bare Mo(110) surface relative to amorphous SiO2 with 4.1 OH nm⁻², initial uptake of MoCl5 after the inhibitor p-toluidine (100 Pa; a full layer wherever it stays), precursor pressure of 10 Pa
functional: transition-state theory on optB88-vdW//r2SCAN+rVV10 (no better than guessing on published processes)
remark: r2SCAN+rVV10 missed its lab check on sticking probabilities; first steps on ideal surfaces, not a film's selectivity; one patch of a glass that a learned potential made; the slab has a lower form; this approach missed its lab check on selectivity; uptake on Mo(110) may be too high; uptake on SiO2 may be too low
decadic logarithm of the uptake rate ratio r(Mo(110))/r(SiO2) at 250 °C: 0.0
decadic logarithm of the uptake rate ratio r(Mo(110))/r(SiO2) at 400 °C: 0.4
decadic logarithm of the uptake rate ratio r(Mo(110))/r(SiO2) at 550 °C: 0.2